DFT results

[harmonic transition-state theory on r²SCAN+rVV10//rev-vdW-DF2] the reaction Al(N(CH3)2)Cl* → Al(N(CH3)2)* + Cl* on Al/Ni-terminated NiAl(110) (remark: the same calculation in rev-vdW-DF2 missed its lab check on barriers): log₁₀ of the forward rate constant k_f (s⁻¹) at 200 °C = 3.1, log₁₀ of the forward rate constant k_f (s⁻¹) at 300 °C = 5.0, log₁₀ of the forward rate constant k_f (s⁻¹) at 400 °C = 6.4, lg(k_rev/s⁻¹) at 300 °C, site-normalised, unit coverages = 11.7
[LAK on r²SCAN geometries] amorphous multicomponent oxide with In, Ga and Zn cations in a mole ratio of 2:1:3, Zn atom (bonded to 5 O; to 6 O without the defect; 2.48 Å from the defect) at interstitial H (charge +1; as a hydroxyl; nearest metals Zn at 2.5 Å, In at 2.7 Å, In at 2.7 Å, In at 2.7 Å and Zn at 2.9 Å) (remark: such values missed their lab check; a learned potential made the glass; includes a lasting rearrangement of the glass): ⁶⁷Zn quadrupole coupling C_Q (eQV_zz/h) = 25.7 MHz